{"formula": "Li2TaNbSe6", "sg": "R3", "xc": "DFT-LDA", "hole mass (harmonic mean over directions) [m_e]": 0.433}
{"formula": "monoclinic ZrO2", "sg": "P2_1/c", "case": "+2.25% biaxial strain in (001), no Poisson relaxation", "xc": "GGA-PBE", "remark": "doubtful", "hole mass (harmonic mean over directions) [m_e]": 2.520}
{"formula": "SnSiS2Se2", "case": "two-dimensional (2D) nanosheet, in-plane ε_xx = ε_yy = +3%", "xc": "GGA-PBEsol", "remark": "doubtful: the gap is so narrow that the bands may be inverted", "hole mass (harmonic mean over directions) [m_e]": 0.451}
{"formula": "HfZrS3Se", "sg": "P3m1", "xc": "r2SCAN+rVV10", "hole mass (harmonic mean over directions) [m_e]": 0.331, "shear modulus (Hill average) [GPa]": 25.98, "Young's modulus (Hill average) [GPa]": 63.43, "elastic constant C11 [GPa]": 142.0, "elastic constant C12 [GPa]": 28.44}
{"formula": "In2GaAlO6", "sg": "R3", "case": "+2.25% axial strain in the [0001] direction", "xc": "GGA-PBE", "remark": "doubtful", "hole mass (harmonic mean over directions) [m_e]": 1.671}
{"formula": "Sr2TiSnO6", "sg": "Fm-3m", "case": "+2% axial strain in the [110] direction", "xc": "GGA-PBEsol", "hole mass (harmonic mean over directions) [m_e]": 1.101, "energy relative to the unstrained cell [meV/atom]": 3.606, "uniaxial stress, positive in tension [GPa]": 4.782}
{"formula": "Li4PCl", "sg": "R-3m", "case": "+1% isotropic strain within the (0001) plane", "xc": "revPBE+D3(BJ)", "remark": "doubtful", "hole mass (harmonic mean over directions) [m_e]": 0.533}
{"formula": "SiO2", "sg": "Fd-3m", "case": "at 1.5 GPa", "xc": "MS2", "remark": "doubtful", "hole mass (harmonic mean over directions) [m_e]": 1.574}
{"formula": "ordered ZnS0.75Se0.25", "sg": "Pm", "xc": "GGA-PBEsol", "hole mass (harmonic mean over directions) [m_e]": 0.367}
{"formula": "α-NaAlO2", "sg": "R-3m", "case": "+2.4% biaxial strain in the (0001) plane, other dimensions held", "xc": "PBE+D3", "remark": "doubtful", "hole mass (harmonic mean over directions) [m_e]": 2.124}
{"formula": "Sr2BiTaO6", "sg": "Pmm2", "case": "external pressure of 8 GPa", "xc": "GGA-PBE", "remark": "doubtful", "hole mass (harmonic mean over directions) [m_e]": 1.306}
{"formula": "SnO2", "sg": "Pccn", "xc": "r²SCAN", "hole mass (harmonic mean over directions) [m_e]": 1.344}
{"formula": "defect chalcopyrite ZnGa2Se4", "sg": "I-4", "case": "+2% biaxial strain in (001), no Poisson relaxation", "xc": "GGA-PBEsol", "hole mass (harmonic mean over directions) [m_e]": 0.291, "energy relative to the unstrained cell [meV/atom]": 4.661, "mean in-plane stress, positive in tension [GPa]": 1.679}
{"formula": "Al3PAs2", "sg": "Imm2", "case": "lattice fixed to that of Ga3PAs2", "xc": "GGA-PBEsol", "hole mass (harmonic mean over directions) [m_e]": 0.275, "shear modulus (Hill average) [GPa]": 41.51, "Young's modulus (Hill average) [GPa]": 106.5, "Poisson's ratio (Hill average)": 0.282, "longitudinal speed of sound in a polycrystal [km/s]": 6.413}
{"formula": "AlB3N4", "sg": "Imm2", "case": "at 6 GPa", "xc": "GFN1-xTB (tight binding)", "remark": "doubtful", "hole mass (harmonic mean over directions) [m_e]": 2.506}
{"formula": "SnCd3Zn4O8", "sg": "Cm", "xc": "GGA-PBEsol", "hole mass (harmonic mean over directions) [m_e]": 0.993}
{"formula": "MgNi2O3", "sg": "P-3m1", "case": "-3% biaxial strain in the (0001) plane", "xc": "PBE+U", "hole mass (harmonic mean over directions) [m_e]": 1.084, "largest spin moment on one atom [μB]": 1.761}
{"formula": "Ga2B2N3P", "sg": "Cm", "xc": "GGA-PBE", "hole mass (harmonic mean over directions) [m_e]": 0.451}
{"formula": "ZnHgSSe", "sg": "P3m1", "case": "external pressure of 1.5 GPa", "xc": "GLLB-SC", "hole mass (harmonic mean over directions) [m_e]": 0.223}
{"formula": "Mg3Zn2S5", "sg": "Immm", "xc": "GGA-PBEsol", "remark": "doubtful", "hole mass (harmonic mean over directions) [m_e]": 0.528}
{"formula": "SiGe", "sg": "R-3m", "case": "-0.75% biaxial strain in the (0001) plane", "xc": "LAK", "hole mass (harmonic mean over directions) [m_e]": 0.154}
{"formula": "ordered SnS1.75Se0.25", "sg": "R3m", "xc": "GGA-PBEsol", "remark": "doubtful", "hole mass (harmonic mean over directions) [m_e]": 0.894}
{"formula": "MgZnIn4O8", "sg": "F-43m", "xc": "GGA-PBE", "remark": "doubtful", "hole mass (harmonic mean over directions) [m_e]": 1.654}
{"formula": "ordered Hf0.25Zr0.75O2", "sg": "P-42m", "case": "-3% isotropic strain within the (110) plane", "xc": "GGA-PBE", "remark": "doubtful", "hole mass (harmonic mean over directions) [m_e]": 1.506}
{"formula": "scheelite-type YAsO4", "sg": "I41/a", "xc": "GGA-PBEsol", "hole mass (harmonic mean over directions) [m_e]": 1.743, "shear modulus (Hill average) [GPa]": 73.12, "Young's modulus (Hill average) [GPa]": 189.8, "elastic constant C11 [GPa]": 271.2, "elastic constant C12 [GPa]": 129.5}
{"formula": "GeSi11", "sg": "P3m1", "xc": "rVV10", "hole mass (harmonic mean over directions) [m_e]": 0.220}
{"formula": "ZrTiO4", "sg": "Cmmm", "case": "+1% biaxial strain in the (001) plane, other dimensions held", "xc": "vdW-DF-C09", "hole mass (harmonic mean over directions) [m_e]": 2.032}
{"formula": "YSc2In2N5", "sg": "Immm", "case": "+1% isotropic strain within the (100) plane", "xc": "GGA-PBEsol", "hole mass (harmonic mean over directions) [m_e]": 0.420, "energy relative to the unstrained cell [meV/atom]": 2.861, "mean in-plane stress, positive in tension [GPa]": 3.864}
{"formula": "MoSeS", "sg": "P-6m2", "case": "+1.5% biaxial strain in the (0001) plane, other dimensions held", "xc": "GFN1-xTB (tight binding)", "remark": "doubtful: it relaxed to a cell whose proportions differ from the given one's by over 8%", "hole mass (harmonic mean over directions) [m_e]": 1.272, "energy relative to the unstrained cell [meV/atom]": 4.524, "mean in-plane stress, positive in tension [GPa]": 2.454}
{"formula": "MgZn2S2Se", "sg": "P3m1", "xc": "GGA-PBEsol", "hole mass (harmonic mean over directions) [m_e]": 0.338, "shear modulus (Hill average) [GPa]": 24.35, "Young's modulus (Hill average) [GPa]": 65.06, "elastic constant C11 [GPa]": 107.3, "elastic constant C12 [GPa]": 48.35}
{"formula": "Mg4HfSiO8", "sg": "C2/m", "case": "-2% axial strain in the [010] direction", "xc": "GGA-PBE", "remark": "doubtful", "hole mass (harmonic mean over directions) [m_e]": 3.077}
{"formula": "CsCl-type CsBr", "case": "external pressure of 4 GPa", "xc": "r²SCAN", "hole mass (harmonic mean over directions) [m_e]": 0.941, "melting point [K]": 1965, "measured": "CsBr (Pm-3m) at ambient pressure: melting point 636 °C, or 909 K (approximate)"}